r²SCAN run on Fe8CoNi (P3m1) (remark: doubtful: it includes the strain energy of another functional's geometry) finished: formation energy = 0.4 eV atom⁻¹
MS-B86bl run on orthorhombic ordered Mg0.25Zn0.75O (No. 47) finished: volume = 10 Å3/atom